Within r2SCAN+SOC, TaNb2Mo9 (Immm) (remark: doubtful: it includes the strain energy of another functional's geometry) is found to have an energy of mixing from NbMo3 and TaMo3 in the Fm-3m structure of -0.129 meV/atom.